Compound; Space group; Case; Method; Remark; Result; observed
PtPdCo3; Imm2; -; HSE06 hybrid DFT; -; magnetic moment 1.26 μB/atom; -
B2 WMo; -; under biaxial strain of +2% in the (001) plane; SevenNet-0 (machine-learned potential); without LO-TO splitting; highest zone-center phonon 97 cm-1; -
BaTa4S6; P4/mmm; -; GGA-PBEsol; -; "elastic constant C33 161.3 GPa; elastic constant C44 59.60 GPa; Poisson's ratio (Hill average) 0.246; longitudinal speed of sound in a polycrystal 5.024 km/s; transverse speed of sound in a polycrystal 2.917 km/s; elastic Debye temperature 359.8 K"; -
PdNiSn; P-62m; -; MACE-MPA-0 (machine-learned potential); -; bulk modulus 140 GPa; -
MnHfSb2; P-3m1; -; HSE06 hybrid DFT; -; "elastic constant C13 43.96 GPa; elastic constant C33 106.3 GPa; elastic constant C44 58.81 GPa; largest spin moment on one atom 4.474 μB; Poisson's ratio (Hill average) 0.246; longitudinal speed of sound in a polycrystal 3.754 km/s"; -
Ag8Pb; I4/mmm; -; HSE06 hybrid DFT; doubtful; density of states within about 0.2 eV of the Fermi level 0.196 states/eV per atom; -
trizinc dinitride; I4/mmm; -; GGA-PBEsol; -; "density 6.462 g/cm³; mean distance to the nearest neighbour 1.960 Å; lattice constant a 3.074 Å; lattice constant c 12.19 Å; mean distance from the Zn site to its first shell of neighbours 2.124 Å"; Zn3N2 (cubic, Ia-3): density 6.4 g/cm³ (calculated from unit cell)
In2CF2; R-3m; -; SevenNet-l3i5+D3(BJ) (machine-learned potential); -; volume 14.4 Å³/atom; -
K2TaNbO6; Cm; ε = +2% along [001], all other strain components zero; r2SCAN meta-GGA; -; "mean distance to the nearest neighbour 2.085 Å; shortest distance from O to its first shell of neighbours 1.880 Å"; -
Na2ScBiSe2S2; P2/m; -; HSE06 hybrid DFT; -; volume 23.6 Å³/atom; -
MnFeCo4Ga2; P4/mmm; -; PBEsol+SOC; -; magnetic moment 1.14 μB/atom; -
Al2AsSb; R3m; -; DFT-LDA; without LO-TO splitting; highest zone-center phonon 370 cm-1; -
V3Mo2; R-3m; uniaxial [11-20] strain of -3%; PET-OMat-S (machine-learned potential); -; "energy relative to the unstrained cell 4.572 meV/atom; uniaxial stress, positive in tension -3.711 GPa"; -
Sc2SbS; R-3m; -; MACE-MPA-0 (machine-learned potential); -; "elastic constant C44 63.74 GPa; Poisson's ratio (Hill average) 0.238; longitudinal speed of sound in a polycrystal 5.210 km/s; transverse speed of sound in a polycrystal 3.056 km/s; elastic Debye temperature 364.0 K"; -
Ti4Co3IrP4; P-43m; -; mBJ; -; median energy of the optical transitions 3.470 eV; -
C6H6IP; P21/m; -; rVV10; -; hole mass (harmonic mean over directions) 2.687 m_e; -